Calculated properties

When CsNS3 [R3m] (on the lattice of FrNS3) is calculated with PBEsol, the lowest optical phonon at the zone centre (negative if imaginary) is 59.06 cm⁻¹.

When CaVBr5Cl [P1, No. 1] is calculated with rVV10, the magnetic moment is 0.12 μB/atom.